1. CsKHgO2 (space group I4mm): TASK (remark: doubtful) hole effective mass mh* harmonically averaged over directions 1.932 m0
2. NaInSTe (space group Cc): HSE06 (remark: doubtful) hole effective mass mh* harmonically averaged over directions 1.011 m0
3. Cs2CdZnP2 (space group P-6m2): TASK hole effective mass mh* harmonically averaged over directions 0.218 m0
4. AlGaSnI6 (space group R3): PBEsol+D3(BJ) hole effective mass mh* harmonically averaged over directions 1.292 m0, Voigt–Reuss–Hill shear modulus 9.35 GPa, isotropic Young's modulus in the Voigt–Reuss–Hill (VRH) scheme 24.50 GPa, C11 40.07 GPa, C12 13.48 GPa, C13 14.19 GPa
5. TiSi4C5 (space group R3m): r2SCAN hole effective mass mh* harmonically averaged over directions 0.706 m0
6. NaLi2As (space group Fm-3m): AM05 hole effective mass mh* harmonically averaged over directions 0.273 m0
7. MgZn2Se3 (space group P31m): AM05 hole effective mass mh* harmonically averaged over directions 0.356 m0
8. Ga2Al4P3As3 (space group P3m1): r2SCAN hole effective mass mh* harmonically averaged over directions 0.341 m0
9. HfZr3Cl8 (space group R3m): optB88-vdW hole effective mass mh* harmonically averaged over directions 0.650 m0, ZrCl2–HfCl2 mixing energy (R3m endmembers as reference) -0.252 meV/atom
10. MgP2 (space group Pna21): HLE17 hole effective mass mh* harmonically averaged over directions 1.072 m0
11. AlCrO2Cl2 (space group Pmm2): r2SCAN+rVV10 hole effective mass mh* harmonically averaged over directions 1.165 m0, maximum site-projected spin moment 2.887 μB
12. CuAgGeS2Te (space group Cm): r2SCAN hole effective mass mh* harmonically averaged over directions 0.262 m0
13. Sc4GaAl3N8 (space group R3m): r2SCAN hole effective mass mh* harmonically averaged over directions 0.547 m0
14. ScIn2YN4 (space group R3m): r2SCAN hole effective mass mh* harmonically averaged over directions 0.436 m0
15. Rb2SCl6 (space group Fm-3m): r2SCAN hole effective mass mh* harmonically averaged over directions 2.171 m0
16. YHgO6I (space group P312): rVV10 hole effective mass mh* harmonically averaged over directions 2.395 m0
17. ZnHfO3 (space group R-3): LDA+U hole effective mass mh* harmonically averaged over directions 1.506 m0
18. Na6S2Se (space group I4/mmm): mTASK (remark: doubtful) hole effective mass mh* harmonically averaged over directions 2.326 m0
19. Sr4CaTe5 (space group I4/mmm): r2SCAN+rVV10 hole effective mass mh* harmonically averaged over directions 0.371 m0
20. Ga4AlSb5 (space group I-4m2): r2SCAN hole effective mass mh* harmonically averaged over directions 0.089 m0
21. CsBaP (space group P4/nmm): r2SCAN (remark: doubtful) hole effective mass mh* harmonically averaged over directions 1.248 m0
22. InGa4As4Sb (space group Imm2): r2SCAN hole effective mass mh* harmonically averaged over directions 0.066 m0
23. YTi2TaO8 (space group I-4m2): r2SCAN hole effective mass mh* harmonically averaged over directions 5.160 m0
24. CaLaAsSe (space group R3m): WC hole effective mass mh* harmonically averaged over directions 0.581 m0
25. BaMgNa2V2O8 (space group P-3): r2SCAN+D3(BJ)-ATM (remark: doubtful) hole effective mass mh* harmonically averaged over directions 6.060 m0
26. Rb2MnCl5Br (space group I4mm): r2SCAN+rVV10 (remark: doubtful) hole effective mass mh* harmonically averaged over directions 1.164 m0
27. Mg3Hg2ZnS6 (space group P3m1): PBEsol hole effective mass mh* harmonically averaged over directions 0.314 m0, Voigt–Reuss–Hill shear modulus 18.19 GPa, isotropic Young's modulus in the Voigt–Reuss–Hill (VRH) scheme 49.61 GPa, C11 89.47 GPa, C12 47.13 GPa
28. In5AlP6 (space group P3m1): mTASK hole effective mass mh* harmonically averaged over directions 0.307 m0
29. KLaSe2 (space group P-3m1): LDA hole effective mass mh* harmonically averaged over directions 0.621 m0
30. Ga4TeSe2S (space group Pm): rVV10 hole effective mass mh* harmonically averaged over directions 0.157 m0, Voigt–Reuss–Hill shear modulus 16.08 GPa, isotropic Young's modulus in the Voigt–Reuss–Hill (VRH) scheme 40.69 GPa, Voigt-Reuss-Hill Poisson ratio ν_VRH 0.266
31. SbAsN6 (space group R3): r2SCAN-L hole effective mass mh* harmonically averaged over directions 0.575 m0
32. Rb2AgInI4 (space group P2/m): PBEsol (remark: doubtful) hole effective mass mh* harmonically averaged over directions 0.936 m0